## CaCu4P2 (space group R-3m)
DFT-r2SCAN results
theoretical band gap: 0.00 eV

## TlAgF2 (space group C2/c)
DFT-HSE06 results
theoretical band gap: 2.46 eV

## Tl2Ca2SnS4 (space group P-3m1)
DFT-HSE06 results
theoretical band gap: 1.42 eV

## K2Pd3S6 (space group C2/m)
r²SCAN+rVV10 results
theoretical band gap: 0.73 eV

## LaThPS3 (space group P21/m)
DFT-HSE06 results
theoretical band gap: 0.71 eV

## Li6MgHfO6 (space group R3)
DFT-HSE06 results
theoretical band gap: 6.85 eV

## SrHPO4 (space group P1)
DD-r²SCANH with spin-orbit coupling results
theoretical band gap: 9.49 eV

## As2Te2Se (space group R3m)
DFT-HSE06 results
theoretical band gap: 0.60 eV
observed: As2Te2Se (amorphous): optical gap = 0.83 eV (298 K, photon energy where absorption coefficient is about 8 cm-1, optical transmission)

## Li2VCoAs2 (space group P-4m2)
DFT-PBE results
theoretical band gap: 0.00 eV

## CsNaO (space group P4/nmm)
DFT-HSE06 results
theoretical band gap: 3.07 eV

## zirconium oxide (ZrO2) (space group P42/nmc)
DFT-PBE results
theoretical band gap: 4.03 eV
observed: band gap = 5.8 eV (tetragonal)

## B6As (space group R-3m)
DFT-r2SCAN results
theoretical band gap: 2.88 eV
observed: band gap = 3.47 eV